DFT results

crystal & space group & functional & remark & result \\
\hline
Cs$_{2}$N$_{3}$Br & P4/mbm & revTPSS & doubtful & conduction-band effective mass 0.72 m0 \\
Ga$_{3}$AlP$_{2}$Sb$_{2}$ & Cmm2 & BLYP & - & atomic volume 27.1 Å³ per atom \\